interstitial H near the Ge(001)/SiO2 interface, on the a-SiO2 side, 0.4 Å from interface 2, bonds to O: 1 at charge +1, 1 at charge -1
functional: r²SCAN
remark: one site in one model; one charge is only metastable; the H stays a proton, with its electrons on the stack's own atoms; the same calculation in HSE06 missed its lab check
defect level (+1/0) above EV of germanium: 0.67 eV

one Ni atom replacing one Sc atom 2.6 Å under the Sc-terminated (010) face of ScSi, unit-cell axes c < a < b, Ni not retained on the lattice site
functional: rev-vdW-DF2
signed vertical distance of Ni above the clean slab's top atoms: -3.03 Å
deviation of the nickel atom from the regular lattice position: 0.83 Å
shortest Ni–Si distance: 2.35 Å
shortest Ni–Sc distance: 2.87 Å
Ni Bader charge: -0.42 e
maximum displacement of the host atoms: 0.17 Å

zinc-blende GaAs [F-43m], interstitial O, charge -2, Td symmetry, local vibrational mode: the only one, 3-fold degenerate
functional: r²SCAN
KE(defect O)/KE(mode): 0.89

SiHCl3* dissociation into SiCl3* and H* on Si-terminated NiSi2(111) with 8.7 preadsorbed Cl atoms per nm², cell cross-section 1.15 nm^2
functional: r2SCAN+rVV10//rev-vdW-DF2
remark: the same calculation in rev-vdW-DF2 missed its lab check on clean surfaces' barriers; the barrier may be too high, as the path starts above the reactants' lowest state; the surface itself rearranges; the layer rearranges into a higher form than its reference, and a lower one may exist
transition-state energy relative to the gas-phase reactant: 2.52 eV

monoclinic Ga2O3, Au atom occupying a Ga lattice site (AuGa), charge +1, spin 1/2, on the Ga site with 6 O at a mean 2.00 Å, about C1 symmetry, nucleus: Au with 6 O at 1.99 to 2.25 Å, part of the defect and with the most spin
functional: HSE
remark: transition-metal guests' couplings missed their lab check; the orbital term is left out, and may be large
principal component of the ¹⁹⁷Au HFC tensor with the smallest absolute value: -38.9 MHz
middle-magnitude ¹⁹⁷Au hyperfine A-tensor eigenvalue: -90.2 MHz
A(¹⁹⁷Au) principal value (largest in magnitude): -95.5 MHz
core contribution to the ¹⁹⁷Au Fermi-contact term (A1c): -72.8 MHz

Ge(111), with one H on each top Ge atom, etch step (*Ge)GeF3 + H2O(g) → *GeH + GeF3(OH)(g) (H2O breaking the last Ge-Ge back bond), 1.25 nm² cell
functional: HSE06-D3(BJ)//r2SCAN+rVV10 with a ωB97M-V cluster correction
remark: r2SCAN+rVV10 missed its lab check on barriers
Ea (from the adsorbed state): 2.51 eV
energy of the transition state with respect to the infinitely separated reactants: 2.18 eV
activation energy of the reverse reaction starting from the adsorbed products: 1.77 eV
overall Ea (max. rise from any state to a later one, incl. desorption): 2.51 eV

clean (111) facet of Cu2O, etch step SF4(g) → F (on 1 Cu) + SF3 (on 1 O), with the surface's Cu-Cu, Cu-Cu, Cu-Cu, Cu-Cu and Cu-Cu formed, and Cu-Cu, Cu-Cu, Cu-Cu, Cu-Cu and Cu-Cu parted (SF4 breaking its S-F bond), supercell cross-section 1.24 nm²
functional: HSE06-D3(BJ)//r2SCAN+rVV10
remark: not checked against measurements; the reference surface relaxed to a lower form; the surface is metastable, as it has a lower form
reactant adsorption energy (negative if bound): -0.66 eV
product energy relative to the separated reactants: -0.90 eV

amorphous multicomponent oxide with In, Ga and Zn cations in a mole ratio of 1:3:6, Zn atom (bonded to 4 O; to 5 O without the defect; 3.38 Å from the defect) at interstitial H (charge -1; as H on metal; nearest metals Zn at 1.7 Å, Zn at 1.7 Å, Ga at 2.9 Å, Zn at 3.1 Å and Ga at 3.4 Å)
functional: LAK on r2SCAN geometries
remark: such values missed their lab check; a learned potential made the glass; usually not the lowest form at this charge
C_Q(⁶⁷Zn): -14.1 MHz

gaseous Zr(OMe)4(PH3), name: tetramethoxo(phosphine)zirconium
functional: r2SCAN-D4//ωB97X-D3(BJ)
remark: not checked against measurements
vertical IP: 8.24 eV
adiabatic IP (cation fragments into a weakly bound complex): 7.48 eV

NH2 adsorbed on the clean adatom–rest-atom reconstructed Si(111)-(2×2) surface, 0.65 intact molecules per nm²
functional: r2SCAN+rVV10
remark: the gap nearly closes, so it's sensitive to the cell and method
E_vac(after adsorption) − E_vac(before adsorption): -0.19 eV
absolute Hirshfeld spin moment of the adsorbate: 0.00 μB

Si vacancy near the SiO2 interface with fully relaxed (001)-oriented Si0.5Ge0.5, d = 3.3 Å from interface 2 into Si0.5Ge0.5, Ge_2Si_2 coordination, Fermi level at the Si0.5Ge0.5 valence-band maximum, Si reference
functional: r²SCAN
remark: one site in one model; not checked against measurements
formation energy, charge state +1: 3.52 eV

CH2N* → CH2* + N* on the Al-terminated D0₂₃ ZrAl3(110) surface
functional: r2SCAN+rVV10//rev-vdW-DF2
remark: the same calculation in rev-vdW-DF2 missed its lab check
activation barrier relative to the adsorbed reactant: 1.43 eV

reaction W(CH3)* → W* + CH3* on Si-terminated tetragonal WSi2(112) precovered with 4.8 CH per nm², cell cross-section 1.24 nm^2
functional: rev-vdW-DF2
remark: this method missed its lab check on clean surfaces' barriers; the layer rearranges into a higher form than its reference, and a lower one may exist; the surface itself rearranges; only an estimate, as no saddle converged
reverse barrier height, Eb,rev, from products at infinite separation on the surface: 1.63 eV

binding of C6H6O3 to [WO4]²⁻ in water to give [WO3(C6H5O3)(OH)]²⁻, ligand, in any protonation state: maltolate
functional: ωB97M-V/SMD//B3LYP-D4 with 12 explicit outer waters plus a DLPNO-CCSD(T) correction found without them
remark: not checked against measurements, and ωB97M-V/SMD's mean absolute error on binding constants is 2.5 log units
log10(Keq) at T = 25 °C: 2.7

O interstitial defect in the vicinity of the orthorhombic Hf0.5Zr0.5O2(100)/a-Al2O3 interface, on the a-Al2O3 side, 2.4 Å from interface 1, bonds to Al: 4 at charge 0, 3 at charge -2
functional: HISS
remark: one site in one model; shallow levels aren't counted
stable charge state with the Fermi level at the VBM of orthorhombic Hf0.5Zr0.5O2: 0.00 e
stable charge state (EF at CBM of orthorhombic Hf0.5Zr0.5O2): -2 e

Hf(CH3O)2(NH2)2 + NH3 → Hf(CH3O)(NH2)3 + CH3OH (gas-phase protonolysis)
functional: r2SCAN-D4//ωB97X-D3(BJ)
remark: the same calculation in ωB97M-V missed its lab check on activation energies; the saddle lies below the separated products
ΔH‡(298 K) relative to separated reactants on the singlet surface: 11.6 kJ/mol